DD-PBE0 on HSE06 geometries gives a nickel-for-tin substitution in rutile SnO2 (charge -1, spin 3/2, about D2h symmetry, nucleus: Sn with 6 O at 2.05 to 2.09 Å, 3.67 Å from the atom with the most spin, mean of 4 alike) (remark: the ground state is unsure) a net spin on the atom (in its Voronoi cell) of 0.001 electrons. DD-PBE0 on HSE06 geometries predicts that the magnesium-tantalum pair (Mg_Hf–Ta_Hf) in ordered Hf0.5Zr0.5O2 (Pc) (polar orthorhombic phase, Hf and Zr in alternate (001) planes, charge -2, spin 1/2, about C1 symmetry, nucleus: Hf with 7 O at 2.04 to 2.27 Å, 3.8 Å from the atom with the most spin) has a net spin on the atom (in its Voronoi cell) of 0.005 electrons. r²SCAN on HSE06 geometries gives F on O's site next to interstitial H in alpha-quartz GeO2 (P3121) (charge +1, spin 1/2, about C1 symmetry, nucleus: F with 1 Ge at 1.72 Å, part of the defect, 3.08 Å from the atom with the most spin) (remark: this charge is never the stable one) a net spin on the atom (in its Voronoi cell) of 0.001 electrons. r²SCAN on HSE06 geometries predicts that Sc on Hf's site next to Zr on Hf's site in monoclinic HfO2 (P21/c) (charge 0, spin 1/2, about C1 symmetry, nucleus: Sc with 7 O at 2.06 to 2.33 Å, part of the defect, 2.19 Å from the atom with the most spin) has a net spin on the atom (in its Voronoi cell) of -0.011 electrons. PBEsol on HSE06 geometries predicts that Mn on Ga's site in zinc-blende GaAs (F-43m) (charge -1, spin 5/2, about Td symmetry, nucleus: Mn with 4 As at 2.51 Å, part of the defect and with the most spin) has a net spin on the atom (in its Voronoi cell) of 4.380 electrons. PBEsol on HSE06 geometries gives a substitutional magnesium impurity in diamond-cubic Ge (Fd-3m) (at the measured lattice, charge -1, spin 1/2, about Cs symmetry, nucleus: Ge with 4 Ge at 2.44 to 2.46 Å, 6.32 Å from the atom with the most spin, mean of 2 alike) (remark: not fully relaxed; probably depends on the cell's size; sensitive to the k-mesh) a net spin on the atom (in its Voronoi cell) of 0.018 electrons. r²SCAN on HSE06 geometries gives the boron-boron pair (B_C–B_Si) in 3C-SiC (3C polytype, charge -1, spin 1/2, about C3v symmetry, nucleus: Si with 4 C at 1.89 to 1.90 Å, 4.66 Å from the atom with the most spin, mean of 3 alike) a net spin on the atom (in its Voronoi cell) of 0.020 electrons. r²SCAN on HSE06 geometries predicts that the zinc-vacancy pair (Zn_Al–V_O) in alpha-Al2O3 (charge 0, spin 1/2, about C1 symmetry, nucleus: O with 3 Al at 1.80 to 1.94 Å and 1 Zn at 2.17 Å, 2.17 Å from the atom with the most spin) has a net spin on the atom (in its Voronoi cell) of 0.033 electrons. r²SCAN on HSE06 geometries gives the beryllium-silicon pair (Be_B–Si_B) in hexagonal BN (at the measured lattice, charge -1, spin 1/2, about C1 symmetry, nucleus: Si with 3 N at 1.66 to 1.70 Å, part of the defect and with the most spin) (remark: this charge is never the stable one) a net spin on the atom (in its Voronoi cell) of 0.564 electrons. r²SCAN on HSE06 geometries predicts that Au on C's site in C (Fd-3m) (charge -1, spin 1, about C3v symmetry, nucleus: Au with 6 C at 1.89 to 2.54 Å, part of the defect and with the most spin) has a net spin on the atom (in its Voronoi cell) of 0.460 electrons. PBEsol on HSE06 geometries predicts that the niobium-vacancy pair (Nb_Zr–V_O) in monoclinic ZrO2 (P21/c) (charge -1, spin 1, on the O site with 4 Zr at a mean 2.21 Å, about C1 symmetry, nucleus: Nb with 6 O at 2.12 to 2.27 Å, part of the defect and with the most spin) has a net spin on the atom (in its Voronoi cell) of 1.225 electrons. r²SCAN on HSE06 geometries gives P on Si's site next to Ti on Si's site in β-Si3N4 (P63/m) (charge 0, spin 1/2, about C1 symmetry, nucleus: Si with 4 N at 1.73 to 1.74 Å, 4.59 Å from the atom with the most spin) a net spin on the atom (in its Voronoi cell) of 0.005 electrons. PBEsol on HSE06 geometries gives the gold-indium pair (Au_Si–In_Si) in diamond cubic Si (charge 0, spin 1, about C3v symmetry, nucleus: Si with 3 Si at 2.34 to 2.36 Å and 1 Au at 2.40 Å, 2.4 Å from the atom with the most spin, mean of 3 alike) (remark: the ground state is unsure) a net spin on the atom (in its Voronoi cell) of 0.188 electrons. HSE06 gives a titanium-for-gallium substitution in zinc-blende GaP (F-43m) (charge 0, spin 1/2, about D2 symmetry, nucleus: P with 4 Ga at 2.35 to 2.36 Å, 5.97 Å from the atom with the most spin, mean of 4 alike) a net spin on the atom (in its Voronoi cell) of 0.001 electrons. r²SCAN on HSE06 geometries gives a potassium-for-gallium substitution in wurtzite GaN (P63mc) (charge 0, spin 1, about Cs symmetry, nucleus: K with 5 N at 2.35 to 3.05 Å, part of the defect, 2.35 Å from the atom with the most spin) a net spin on the atom (in its Voronoi cell) of 0.078 electrons. HSE06 predicts that the calcium-hafnium pair (Ca_Y–Hf_Y) in cubic Y2O3 (Ia-3) (charge -1, spin 1/2, on the Y site with 6 O at a mean 2.28 Å and the Y site with 6 O at a mean 2.28 Å, about C1 symmetry, nucleus: Hf with 6 O at 2.06 to 2.20 Å, part of the defect, 3.53 Å from the atom with the most spin) has a net spin on the atom (in its Voronoi cell) of 0.004 electrons and a net d spin on the atom (in its PAW sphere) of 0.003 electrons. r²SCAN on HSE06 geometries predicts that the zinc interstitial in zinc-blende Si0.5Ge0.5 (an ordered alloy, charge +1, spin 1/2, about Td symmetry, nucleus: Si with 4 Ge at 2.40 Å, 4.63 Å from the atom with the most spin, mean of 12 alike) has a net spin on the atom (in its Voronoi cell) of 0.013 electrons. PBEsol on HSE06 geometries predicts that the boron-oxygen pair (B_Si–O_N) in Si2N2O (Cmc21) (charge -1, spin 1/2, about C1 symmetry, nucleus: Si with 1 O at 1.61 Å and 3 N at 1.73 to 1.74 Å, 2.74 Å from the atom with the most spin) (remark: this charge is never the stable one) has a net spin on the atom (in its Voronoi cell) of 0.004 electrons. PBEsol on HSE06 geometries gives the vacancy-hydrogen pair (V_P–H_i) in ZB InP (charge +1, spin 1/2, about Cs symmetry, nucleus: P with 4 In at 2.54 to 2.56 Å, 2.56 Å from the atom with the most spin, mean of 2 alike) (remark: this charge is never the stable one) a net spin on the atom (in its Voronoi cell) of 0.072 electrons. r²SCAN on HSE06 geometries gives C on O's site in hexagonal La2O3 (P-3m1) (charge 0, spin 1, on the O site with 6 La at a mean 2.73 Å, about C2h symmetry, nucleus: C with 6 La at 2.79 to 2.80 Å and 6 O at 3.13 to 3.20 Å, part of the defect and with the most spin) a net spin on the atom (in its Voronoi cell) of 1.600 electrons. PBEsol on HSE06 geometries predicts that a cadmium-for-silicon substitution in low quartz (SiO2) (charge -1, spin 1/2, about C1 symmetry, nucleus: Si with 4 O at 1.60 to 1.66 Å, 1.66 Å from the atom with the most spin) has a net spin on the atom (in its Voronoi cell) of -0.002 electrons. DD-PBE0 on HSE06 geometries gives the lanthanum-vacancy pair (La_Hf–V_O) in zircon-type HfSiO4 (charge +2, spin 1/2, about C1 symmetry, nucleus: Si with 4 O at 1.61 to 1.65 Å, 2.88 Å from the atom with the most spin) (remark: the defect's images may have set the spin's place) a net spin on the atom (in its Voronoi cell) of -0.004 electrons.